DFT results

At the r²SCAN level, the (21-32) twin boundary in hcp Ru shows a shortest Ru-Ru distance of 2.45 Å.